Simulation summary

| compound | space group | system | method | remark | result |
|---|---|---|---|---|---|
| rhombohedral AlLaO₃ | - | scandium at the aluminum position, chemical potentials referenced to the elemental phases | rev-vdW-DF2 with HSE06 band edges | not checked against measurements | formation energy with the Fermi level at midgap -0.35 eV; energetically most favorable charge state, Fermi level halfway between VBM and CBM 0.00 e |
| bixbyite In₂O₃ | Ia3̄ | nitrogen at the oxygen position adjacent to an indium vacancy, charge 0, spin 1, on the In site with 6 O at a mean 2.19 Å, about C1 symmetry, nucleus: O with 1 N at 1.24 Å, 1.24 Å from the atom with the most spin | HSE06 | - | local p-channel spin population (PAW-sphere projection) 0.460 electrons |
| the gas-phase protolysis SiF2(NH2)2 + NH3 → SiF(NH2)3 + HF | - | - | PW6B95-D3(BJ)//ωB97X-D3(BJ) | - | ΔHr(T = 298 K) 92.0 kJ mol⁻¹ |
| HfS₂ (P-3m1) with Ta replacing 4.17% of the Hf atoms, i.e. 6.2×10²⁰ Ta atoms per cm³ | - | bulk van der Waals crystal, ordered neutral dopants, lattice fixed at undoped-host r2SCAN+rVV10 values, -3m site, without spin-orbit coupling | LAK on r2SCAN+rVV10 geometries | not checked against measurements; another form is close in energy, and other methods may prefer it | change in VBM energy due to doping, with the host atom cores as reference -0.006 eV; Bloch character retained by the valence band edge 100 %; Ta character of the VBM 0.1 %; VBM spin splitting (minority − majority) 0.003 eV; ΔE_CBM (doped minus undoped, host cores aligned) -0.042 eV; conduction-band-edge spectral weight after doping 70 % |
| unmodified GaN (101̄0) surface | - | ordered monolayer of the phosphonic acid C12H24F3O3P (R-PO(OH)2 → RPO3H* + H*, R = 12,12,12-trifluorododecyl, H* on a surface anion), 1-molecule cell, 3.04 molecules/nm² | rev-vdW-DF2 | this kind of calculation missed its lab check; such tilts were far too large; protons moved, so the layer isn't quite the equation's product | θ_tilt of the chains (vs surface normal) 54 degrees |
| amorphous ternary oxide containing indium and gallium in a mole ratio of 2 to 1 | - | O atom (bonded to 3 In; 3.82 Å from the defect) at interstitial H (charge -1; as H on metal; nearest metals In at 1.7 Å, In at 2.7 Å, In at 2.9 Å, In at 3.3 Å and In at 3.4 Å) | r²SCAN | not checked against measurements; a learned potential made the glass; usually not the lowest form at this charge; includes a lasting rearrangement of the glass; without the cell's charged background, about 0.2 eV higher per unit of positive charge; with the core hole its sign may differ | initial-state O 1s core-level shift (CLS) from the mean O binding energy in the defect-free film 0.06 eV; initial-state chemical shift of the O 1s XPS binding energy from the same atom's defect-free value -0.15 eV |
| the reaction CH3C(O)CHCCCH* + O* → CH2C(O)CHCCCH* + OH* on Rh(100) | - | - | r2SCAN+rVV10//rev-vdW-DF2 | not checked against measurements | reaction energy for separately adsorbed reactants and products -0.26 eV |
| ZrHfO₄ | Pc | scandium at the hafnium position adjacent to tantalum at the hafnium position, polar orthorhombic phase, Hf and Zr in alternate (001) planes, charge +1, spin 1/2, about C1 symmetry, nucleus: O with 2 Zr at 2.04 to 2.15 Å and 1 Hf at 2.15 Å, 2.76 Å from the atom with the most spin | r2SCAN on HSE06 geometries | in a test radical the isotropic part was over 25% off the all-electron value | ¹⁷O hyperfine coupling (Axx + Ayy + Azz)/3 -5.75 MHz; axial component of the ¹⁷O hyperfine tensor, (A∥ − A_iso)/2 -4.86 MHz |
| sinoite (Si₂N₂O) | - | cobalt at the silicon position, charge -2, spin 3/2, about C1 symmetry, nucleus: N with 2 Si at 1.64 to 1.65 Å and 1 Co at 1.95 Å, 1.95 Å from the atom with the most spin | HSE06 | - | local p-channel spin population (PAW-sphere projection) 0.023 electrons |
| corundum (Al₂O₃) | - | carbon at the oxygen position adjacent to carbon at the oxygen position, charge 0, spin 1, about C1 symmetry, nucleus: Al with 5 O at 1.86 to 2.02 Å and 1 C at 2.05 Å, 2.95 Å from the atom with the most spin | HSE06 | - | ²⁷Al CQ -5.04 MHz; EFG asymmetry (Vxx − Vyy)/Vzz 0.72; N↑ − N↓ in the atom's Voronoi cell 0.080 electrons; net s-electron spin within the atom's projector augmented-wave sphere 0.021 electrons; local p-channel spin population (PAW-sphere projection) 0.028 electrons; Nd↑ − Nd↓ in the atom's PAW sphere 0.012 electrons |
| H-terminated Ge(111) (one H per top Ge atom) with 0.8 H per nm² replaced by F | - | surface area of 1.25 nm² per cell | r2SCAN+rVV10 | from a provisional projection | initial-state average ICOHP of the back bonds to Ge left unbroken, for surface Ge that gains 1 added F neighbours -5.29 eV; final-state average ICOHP of the unbroken back bonds to Ge of surface Ge atoms having 1 added F neighbours -5.39 eV |
| gas-phase silylation Ni(dmap)2 + SiH2Cl2 → Ni(SiHCl2)(dmap) + Hdmap | - | Hdmap: 1-dimethylamino-2-propanol, dmap: 1-dimethylamino-2-propoxide | ωB97X-D3(BJ) | - | bond length r(Ni–O) (reactant 1, reacting bond) 1.84 Å; Mayer's bond order for the reacting nickel-oxygen bond in the first-listed reactant 1.19; Hirshfeld partial charge on the Ni atom of the first reactant 0.17 e; second reactant's reacting H–Si bond length 1.47 Å; MBO(H–Si) for the reacting bond in the second reactant 0.94 |